Computed values

According to r2SCAN+rVV10, SnBaRb<sub>2</sub>Te<sub>4</sub> (space group #19) has a modulus of elasticity in shear of 8 GPa and a Young's modulus of 21 GPa. According to r²SCAN, ZnCuS<sub>2</sub> (space group #156) has a cell volume per atom of 18.4 A^3/atom. At the r²SCAN level, Li<sub>2</sub>Na<sub>4</sub>GeSbS<sub>2</sub> (space group #6) shows a photon-energy span of the optically clear window above the lowest-lying plasmon mode of 0.54 eV, an energy width of the hyperbolic regime of 0.13 eV, a chroma of 10, a perceptual lightness L* of 54, an a* (+ red, − green) of -3 and a colour coordinate b* of -10. According to r2SCAN+rVV10, from the Fermi surface, In<sub>7</sub>Se<sub>2</sub>S<sub>7</sub> (space group #12) has a ⟨ħω_p⟩ of 3.04 eV. At the r²SCAN level, chalcopyrite BeSiP<sub>2</sub> shows a lattice thermal conductivity along the a axis at 300 K from the Boltzmann transport equation with r2SCAN of 124.00 W m-1 K-1, a phonon thermal conductivity along b at 300 K from r²SCAN Boltzmann transport calculations of 124.00 W m-1 K-1, a c-axis κ<sub>lat</sub> at 300 K from first-principles Boltzmann transport (r²SCAN) of 131.02 W m-1 K-1, a Λ<sub>50</sub> at 300 K (phonon BTE, r2SCAN) of 639.0 nm, an average lattice thermal conductivity κ<sub>L</sub> at 300 K without isotope scattering (Boltzmann transport equation, r2SCAN) of 128.64 W m-1 K-1 and a Γ<sub>4ph</sub>/Γ<sub>total</sub> of heat-carrying phonons at 300 K (r2SCAN, BTE) of 5.0 %. At the r²SCAN level, RhFe<sub>3</sub>YAs<sub>12</sub> (space group #11) shows a bulk modulus K of 129 GPa. According to HSE, PbBi(OH)Te<sub>2</sub>·2H<sub>2</sub>O (space group #8) has a calculated E<sub>g</sub> of 1.83 eV. According to r2SCANh, delafossite CuRhO2 (space group R-3m) has a heat of formation of -0.87 eV per atom. According to r2SCAN+rVV10, Na<sub>3</sub>C<sub>4</sub>S (space group #156) has a lowest plasma energy ħω_p over all polarisations of 0.06 eV, an ω<sub>p</sub>,mid/ω<sub>p</sub>,max (principal values) of 1, a solar absorptance α<sub>s</sub> (flat surface) of 65 %, a luminous transmittance in daylight (10 nm film) of 78 %, a quasi-static Q<sub>LSPR</sub> (−ε<sub>1</sub>/ε<sub>2</sub>) at 1064 nm of 2.04 and a R(1064 nm) of 60 %. According to r²SCAN, the (10-11) surface of SiC (space group P-3m1) has an E<sub>surf</sub> of 2.93 J/m^2. Experimentally, SiC (phase not stated) has a mean surface energy of 2.8 J/m² (ceramic). At the HSE level, BeAsP (space group #33) shows a calculated E<sub>g</sub> of 2.01 eV. According to r²SCAN, the (001) face of CuAu-ordered AlCuSe<sub>2</sub> has an E<sub>surf</sub> of 0.35 J/m^2. At the AMSET (on r2SCAN's bands) level, Ga5P3Se3 (space group Pmc21) (wavelength: 430, thickness: 400, diameter: 20, bias: 0.8, gap: HSE06, bands: semilocal) shows a μ<sub>n</sub> (photodiode) of 207.2 cm²/(V s) and a μ<sub>h</sub> (photodiode) of 39.3 cm²/(V s). At the r2SCAN+rVV10 level, the (110) face of Ga<sub>3</sub>AsS<sub>3</sub> (space group #31) shows an E<sub>surf</sub> of 0.60 J/m^2. At the r²SCAN level, Y<sub>3</sub>GeS<sub>2</sub> (space group #151) shows a mass per unit volume of 4.91 g/cm^3, a decomposition energy ΔE<sub>d</sub> (compound minus competing phases) of -11 meV per atom, an atomization energy per atom of 5.64 eV per atom and a DOS(E<sub>F</sub>) of 0.24 per eV per atom. At the r2SCAN with the gap of HSE06, with independent particles level, Sr3Mg4Zn2N6 (space group C2/m) shows a film k at 193 nm of 1.12 and a film RI at 193 nm of 2.21.